First-principles data

| compound | space group | system | method | heat of formation [eV atom⁻¹] |
|---|---|---|---|---|
| ZnCr3 | Cmmm | - | SevenNet-0 (machine-learned potential) | -0.01 |
| Hg2Zn2Cd2S3Se3 | P1 | P1 site ordering, fraction of unlike pairs = 75% | DFT (PBEsol) | -0.49 |